compound	symmetry	case	functional	work function Φ [eV]
NiHfGe(100)	Pnma	film 9.7 angstroms in thickness	DFT (PBEsol)	4.60